1. Ga3NP2 (I-4m2, No. 119), -1% axial strain in the [001] direction: revPBE0 calculated min. direct gap 1.876 eV
2. Ga3N2Sb (Cm, No. 8): r2SCAN meta-GGA lowest Γ-point phonon frequency excluding acoustic modes (imaginary reported as negative) 60.73 1/cm